Computed values

hexagonal C₃Sn₂Ti (#186) by TASK → electron effective mass 0.63 m_e